r²SCAN predicts that Al$_4$AuRu$_3$ in #47 has an electron-phonon coupling constant λ of 0.105 and a mean free path of electrons at 300 K of 41.49 nm.
HSE predicts that Al$_3$NiIr$_2$Ti$_3$ in #189 (+3% equibiaxial strain in (0001)) has an atomic volume of 15.2 Å3/atom.